Relaxed structures from a DFT study of the aqueous cleavage of the Si-Si bond of SiF3-Si(SiH3)(GeH3)2 (a cluster model of SiGe) by water; 3 further explicit waters

They can include metastable forms and fragments. Learned potentials proposed many of the starting structures.

The reactants' complex (3 F, 2 Ge, 17 H, 4 O and 3 Si atoms, singlet), relaxed in B3LYP-D4 in a continuum of water:
29
pbc="F F F"
F -0.672 0.086 -3.182
Si -0.628 -0.158 -1.577
F -2.087 -0.784 -1.322
F 0.428 -1.364 -1.48
Si -0.127 1.876 -0.582
Si 0.169 3.384 -2.354
Ge -1.995 2.532 0.765
Ge 1.882 1.681 0.706
O 1.031 -4.264 0.354
O 1.932 -1.964 1.547
O -0.552 -0.892 1.059
O -1.541 -3.407 0.766
H -1.069 3.485 -3.17
H 1.285 2.946 -3.233
H 0.493 4.729 -1.809
H -1.795 3.99 1.222
H -2.101 1.628 2.008
H -3.302 2.434 -0.045
H 2.577 3.057 0.746
H 1.56 1.242 2.145
H 2.839 0.66 0.063
H 1.459 -3.481 0.783
H 1.303 -5.026 0.886
H 2.59 -1.459 1.044
H 1.087 -1.467 1.424
H -1.016 -1.767 0.994
H -1.043 -0.383 1.722
H -2.046 -3.499 -0.056
H -0.66 -3.816 0.577

The products' complex (3 F, 2 Ge, 17 H, 4 O and 3 Si atoms, singlet), relaxed in B3LYP-D4 in a continuum of water:
29
pbc="F F F"
F 0.641 -3.742 2.407
Si -0.105 -2.942 1.187
F -0.749 -4.399 0.611
F 0.601 -1.48 1.754
Si -0.903 1.145 -0.644
Si -2.909 1.645 -1.744
Ge -1.081 1.682 1.679
Ge 0.899 2.39 -1.615
O 0.767 -2.756 -0.249
O 2.584 0.229 1.11
O -1.638 -2.354 1.425
O 2.476 -1.078 -1.019
H -2.82 1.319 -3.193
H -3.205 3.097 -1.612
H -4.047 0.882 -1.165
H -1.971 0.666 2.429
H -1.716 3.079 1.847
H 0.304 1.705 2.355
H 1.938 2.786 -0.543
H 1.624 1.549 -2.689
H 0.389 3.685 -2.282
H 0.637 -3.471 -0.891
H -0.616 -0.304 -0.8
H 1.838 -0.262 1.519
H 2.577 -0.435 -0.192
H 2.281 1.15 1.038
H -1.673 -1.453 1.78
H 1.747 -1.771 -0.734
H 2.13 -0.561 -1.769

An intermediate (3 F, 2 Ge, 17 H, 4 O and 3 Si atoms, singlet), relaxed in B3LYP-D4 in a continuum of water:
29
pbc="F F F"
F 0.368 1.334 1.839
Si 0.323 1.989 0.226
F 0.236 2.689 -1.345
F 1.1 3.329 0.782
Si 1.515 0.143 -0.598
Si 2.711 0.701 -2.53
Ge -0.047 -1.572 -1.197
Ge 2.987 -0.782 1.042
O -1.367 2.035 0.353
O -3.829 -1.281 -0.345
O -0.865 -0.911 2.72
O -2.799 0.222 1.481
H 1.794 1.007 -3.661
H 3.572 1.894 -2.304
H 3.595 -0.419 -2.955
H -1.226 -0.993 -2.014
H -0.638 -2.264 0.05
H 0.626 -2.662 -2.062
H 3.902 0.305 1.65
H 3.9 -1.87 0.432
H 2.194 -1.43 2.198
H -1.807 2.392 -0.435
H -2.266 0.967 1.025
H -4.658 -0.922 -0.701
H -3.227 -1.331 -1.107
H -0.547 -1.687 2.231
H -0.244 -0.189 2.478
H -3.206 -0.367 0.752
H -2.097 -0.328 1.995

An intermediate (3 F, 2 Ge, 17 H, 4 O and 3 Si atoms, singlet), relaxed in B3LYP-D4 in a continuum of water:
29
pbc="F F F"
F -2.862 -3.703 1.925
Si -1.748 -2.574 1.842
F -2.488 -1.21 2.169
F -0.725 -2.873 3.014
Si -0.354 1.536 -0.215
Si 1.467 2.329 -1.478
Ge 0.986 0.796 1.654
Ge -1.01 3.663 0.717
O 1.02 -1.664 -2.501
O -0.986 -2.566 0.448
O -1.524 -1.173 -1.593
O 1.578 -2.407 -0.226
H 2.515 3.138 -0.775
H 1.032 3.182 -2.629
H 2.221 1.195 -2.106
H 0.199 -0.009 2.728
H 2.128 -0.186 1.226
H 1.754 1.883 2.466
H -2.052 3.526 1.865
H -1.702 4.582 -0.331
H 0.127 4.54 1.323
H 0.664 -2.564 0.153
H 0.058 -1.46 -2.39
H 1.945 -1.65 0.281
H -1.372 -0.24 -1.238
H -2.41 -1.182 -1.992
H 1.447 -0.814 -2.703
H 1.392 -2.059 -1.251
H -1.298 -2.037 -0.384

An intermediate (3 F, 2 Ge, 17 H, 4 O and 3 Si atoms, singlet), relaxed in B3LYP-D4 in a continuum of water:
29
pbc="F F F"
F 1.457 1.648 -1.368
Si -0.128 1.455 -0.778
F -1.782 1.229 -0.355
F -0.445 3.034 -1.085
Si 0.64 0.607 1.26
Si 2.732 1.506 1.805
Ge -0.907 0.912 3.055
Ge 0.924 -1.739 0.859
O 1.5 -0.853 -3.292
O -3.154 -1.109 0.208
O -0.41 0.382 -2.119
O -2.392 -1.141 -2.388
H 3.159 1.067 3.162
H 3.77 1.068 0.834
H 2.692 2.993 1.799
H -2.203 0.109 2.82
H -0.293 0.444 4.393
H -1.289 2.401 3.207
H 1.579 -2.449 2.063
H -0.433 -2.42 0.584
H 1.826 -1.966 -0.376
H 2.188 -0.281 -3.669
H 1.953 -1.372 -2.606
H -2.591 -1.701 0.732
H -2.701 -0.244 0.249
H 0.385 -0.048 -2.606
H -1.255 -0.234 -2.216
H -2.737 -1.291 -1.467
H -2.085 -2.006 -2.701

The products' complex (3 F, 2 Ge, 17 H, 4 O and 3 Si atoms, singlet), relaxed in B3LYP-D4 in a continuum of water:
29
pbc="F F F"
F -3.299 -2.669 1.817
Si -1.871 -1.968 1.824
F -2.174 -0.421 2.025
F -1.136 -2.455 3.148
Si 0.016 1.569 -0.01
Si 1.273 2.496 -1.756
Ge 1.505 0.579 1.58
Ge -1.298 3.257 1.056
O 1.351 -1.754 -2.399
O -1.082 -2.295 0.498
O -1.404 -1.663 -2.253
O 1.314 -2.87 0.05
H 2.239 3.494 -1.223
H 0.404 3.174 -2.755
H 2.044 1.433 -2.458
H 0.767 -0.375 2.541
H 2.624 -0.223 0.881
H 2.171 1.684 2.426
H -2.091 2.682 2.249
H -2.304 3.884 0.066
H -0.384 4.382 1.585
H -0.069 -2.524 0.384
H 0.37 -1.635 -2.441
H 1.935 -2.422 0.646
H -0.885 0.534 -0.576
H -1.742 -0.759 -2.351
H 1.718 -0.857 -2.419
H 1.447 -2.443 -0.842
H -1.44 -1.835 -1.289
